Calculated properties

At the rev-vdW-DF2 level, a neutral Mo antisite on the Se site (site 3 of 3) in Mo₄S₅Se₃ (P3m1) (36-atom cell) shows a M_tot per cell of 1.925 μ_B and a maximum local spin moment of 1.466 μ_B. According to r²SCAN, GeSi5 (P3m1) has a computed smallest valence-to-conduction band gap at the same k-point of 1.658 eV. At the LDA level, a (0 0 1)-oriented surface of B20 RuSi (7.1 Å film) shows a vacuum work function of 4.99 eV. According to PBEsol, a (0 0 1)-oriented surface of Al₂Cu (P2/m) (6.6 Å film) has a vacuum work function of 4.33 eV. According to PBEsol, a (1 0 0)-oriented surface of Mn₂InB₂ (Cmmm) (8.6 Å film) (remark: doubtful) has a vacuum work function of 4.43 eV. At the MACE-MPA-0 (machine-learned potential) level, Si₃C₅ (P3m1) shows an average volume per atom of 9.4 Å³/atom. According to PBEsol, Ge substituting for Be (site 5 of 10) in Be24HfMn (C2/m) (1 in 24) (remark: doubtful: it includes the strain energy of another functional's geometry) has an energy of substitution of 0.71 eV. According to MACE-MPA-0 (machine-learned potential), a sheet of Cu4SO3 (remark: doubtful: the cell and its end members may not have kept one structure) has an alloy formation energy referenced to the corresponding CuO and CuS sheets of 89.96 meV per atom. According to PBE, NiAs₂ (Fm-3m) (remark: without LO-TO splitting) has a highest phonon wavenumber at q = 0 (without LO–TO splitting) of 165 1/cm. At the LDA level, a sheet of W3MoS8 (Cm) (1 layer) shows a CBM depth below vacuum of 4.22 eV. According to r²SCAN, K2AuBi (Cmcm) (remark: doubtful: it includes the strain energy of another functional's geometry) has an E_f of -0.52 eV atom⁻¹. According to PBE, an I dopant on a S site (site 2 of 2) in Cd₄S₃Te (Amm2) (8.33% I) has a computed largest gap near EF of 0.221 eV and a computed E_gap (HOMO-LUMO) of 0.000 eV. According to PET-OMAD-S (machine-learned potential), SnSi7 (P-43m) has a GH of 41.31 GPa, an E_Hill of 105.7 GPa and an enthalpy of mixing ΔH_mix with respect to pure Fd-3m silicon and Fd-3m tin of 69.53 meV per atom. At the PBEsol level, InGa₃O₆ (R3) shows an a-axis length of 5.135 Å and a c of 13.70 Å. According to r²SCAN, gamma-PtBi₂ has an electronic density of states near the Fermi level (within about 0.4 eV) of 0.388 states/eV per atom. At the r2SCAN+D3(BJ) level, an atomically thin sheet of BiSbTe₃ (Cm) (2 layers) (remark: doubtful) shows a VBM depth below vacuum of 4.50 eV. According to PBE+U, a (11-20) slab of MgZnSe₂ (about 8 Å thick, with Te for the outermost Se) has a VBM depth below vacuum of 5.94 eV. At the MACE-MPA-0+D3(BJ) (machine-learned potential) level, ZrGeSi₄N₈ (Pm) (remark: doubtful: the cell and its end members may not have kept one structure) shows an excess enthalpy over a mechanical mixture of P21/m GeSi₂N₄ and P21/m ZrSi₂N₄ of 45.50 meV per atom. According to r²SCAN, LaFe₄P₁₂ (Im-3) has an electronic density of states near the Fermi level (within about 0.4 eV) of 0.286 states/eV per atom. At the PET-MAD-S 1.6 (machine-learned potential) level, a neutral Se-on-Te antisite (next to 1 Se and 1 Te) in TeSe (P2) (24-atom cell, Se-rich) (remark: doubtful: it includes the strain energy of another functional's geometry) shows an E_form of -0.03 eV. According to BLYP+D3, a (11-20)-oriented surface of GaAl₄Sb₅ (R3m) (6.5 Å film) has a VBM depth below vacuum of 4.45 eV. According to LDA, a neutral Sc antisite on the Th site in ThSc₃As₄ (Pm-3m) (32-atom cell, from the pure elements) (remark: doubtful: it includes the strain energy of another functional's geometry) has an E_form of -0.45 eV. According to r²SCAN, the (101) surface of La2Ni2In (P4/mbm) (3.5 Å film) has a vacuum work function of 2.50 eV. At the PBE+D3(BJ) level, BeCdSn2P4 (I-4) shows a computed band gap of 0.73 eV.